DFT results

r²SCAN shifted to the HSE06 gap predicts that LiCaP3O9 (space group P-1) has a long-wavelength refractive index of 1.60, an electronic part of the relative permittivity (εel) of 2.56, an index of refraction at 589 nm of 1.61, a long-wavelength Δn of 0.029, a 589 nm birefringence of 0.030 and a νd of 83.
r2SCAN meta-GGA gives Mg14HfZr (space group Pm) (remark: metallic, and in good metals electrons carry most of the heat) a bulk modulus divided by modulus of rigidity of 1.80, a longitudinal sound velocity of 5.35 km s⁻¹, a transverse wave speed cT of 3.02 km s⁻¹, an average sound velocity of 3.36 km s⁻¹, a θ_Debye of 355 K and a κ_min of 0.80 W/m·K.
r²SCAN+U predicts that CsCo2P6O18 (space group C2/m) has a Bader volume averaged over Cs sites of 40.7 Å3, a Bader volume averaged over Co sites of 8.2 Å3, a Bader volume averaged over P sites of 2.9 Å3 and a Bader volume averaged over O sites of 16.4 Å3.
HSE06 hybrid DFT predicts that C10H12N6O2 (space group P21/c) has a theoretical energy gap of 4.36 eV.
r2SCAN meta-GGA predicts that Sr4Rh2Zn3 (space group C2/m) has a density of states at the Fermi energy of 0.56 per eV per atom.
r2SCAN meta-GGA gives LaNiZn2Al (space group Imm2) a theoretical energy gap of 0.00 eV.
r2SCAN meta-GGA predicts that Ti2MoZn (space group P4/mmm) has a dNN(Ti–Mo) of 2.69 Å and a dNN(Ti–Zn) of 2.77 Å.
r2SCAN meta-GGA predicts that La2Au3Al5 (space group Ibam) has a mean atoms-in-molecules (AIM) charge on La of 1.52 e, a mean atoms-in-molecules (AIM) charge on Au of -2.69 e and a mean atoms-in-molecules (AIM) charge on Al of 1.00 e.
r2SCAN meta-GGA predicts that ScAu8 (space group I4/mmm) has a bulk modulus K of 142 GPa.
r2SCAN meta-GGA gives HfNbMn2 (space group P4/mmm) a Hf 5d partial density of states at the Fermi level per eV per Hf atom of 0.38, a Nb 4d partial density of states at the Fermi level per eV per Nb atom of 0.85 and a Mn 3d partial density of states at the Fermi level per eV per Mn atom of 0.25.
r²SCAN + spin-orbit coupling predicts that K5AuAs2 (space group P63/mmc) has a VB spin splitting of 0.00 meV, a VB spin-splitting coefficient α of 0.00 eV Å, a spin-orbit-induced spin splitting in the conduction band of 0.00 meV and a conduction-band spin-splitting coefficient α of 0.00 eV Å.
r2SCAN meta-GGA predicts that HfPt5Ge (space group P4/mmm) has an ε2^inter(0.5 eV) of 8.6, an ε2^inter(0.75 eV) of 14, an ε2^inter(1 eV) of 15, an ε2^inter(1.25 eV) of 17, an ε2^inter(1.5 eV) of 21 and an ε2^inter(2 eV) of 38.